F in place of one Cu atom 2.5 Å below the Cu(110) surface
functional: r2SCAN+rVV10 on rescaled rev-vdW-DF2 geometries
remark: the same calculation in rev-vdW-DF2 missed its lab check on pure metals
formation energy of substitutional F on the Cu site relative to HF(g) − 1/2 H2(g) and Cu(s): 1.75 eV
ΔE_seg (this site minus the equivalent site at 3.7 Å depth): -0.11 eV

conversion of adsorbed Rh(acac)2 and adsorbed O to adsorbed Rh(CH3C(O)CHC(CH2)O)(acac) and adsorbed OH on Rh(211), acac: acetylacetonate
functional: r2SCAN+rVV10//rev-vdW-DF2
remark: the same calculation in rev-vdW-DF2 missed its lab check; the barrier may be too low, as DFT didn't follow the whole path; the slab's lower magnetic state isn't used
E_a relative to separately adsorbed reactants: 1.15 eV

GaN (P63mc), wurtzite structure, under a constant hydrostatic pressure of 8 GPa, in tension along [2-1-10], other stresses relaxed, stress and strain counted from the hydrostatic state
functional: HSE06 on r2SCAN geometries
remark: not checked against measurements
tensile σ_ideal (estimated at r2SCAN ε_peak): 40.2 GPa

the reaction Al(CH3CH(CH2)CH3)3Cl* + TiCl3* → Al(CH3CH(CH2)CH3)2Cl* + Ti(CH3CH(CH2)CH3)Cl3* on Al-terminated Al3Ti(110)
functional: harmonic transition-state theory on RPBE//rev-vdW-DF2
remark: only an estimate, as no saddle converged
200 °C forward rate constant per site at unit coverages, log10(k/s⁻¹): 1.3
300 °C forward rate constant per site at unit coverages, log10(k/s⁻¹): 3.2
400 °C forward rate constant per site at unit coverages, log10(k/s⁻¹): 4.4
common logarithm of the rate constant of the back reaction in s⁻¹ per site, at 300 °C and unit coverages: 3.3

isolated slab with 3 metal-atom layers built from bulk P42/nmc Hf0.5Zr0.5O2 in the (101) orientation, indexed on a 3.6 × 3.6 × 5.2 Å cell, Hf and Zr in alternate planes, in-plane lattice relaxed, with areas as cut, bare
functional: r2SCAN+rVV10
remark: not checked against measurements; the film left that phase as it relaxed, and what it became depends on the search
ECN of cation layer 1 from each surface, averaged over the two sides: 6.9
ECN of cation layer 2 from each surface, averaged over the two sides: 7.9

atomic O on the Al-terminated RuAl(100) surface, 1.4 O atoms/nm², most stable site
functional: rev-vdW-DF2
maximum host-atom displacement: 0.23 angstrom
host deformation energy: 0.45 eV

β-Si3N4, missing Si atom, charge -1, spin 1/2, about C1 symmetry, nucleus: Si with 4 N at 1.73 to 1.74 Å, 3.92 Å from the atom with the most spin
functional: PBEsol on HSE06 geometries
net spin within the atom's Voronoi cell: 0.004 electrons

wurtzite AlN (P63mc), H interstitial defect complexed with a N interstitial, charge 0, C1 symmetry, local vibrational mode: the 3rd highest of 4, mainly a stretch of N-N
functional: PBEsol at r2SCAN's lattice
harmonic wavenumber: 1103 cm^-1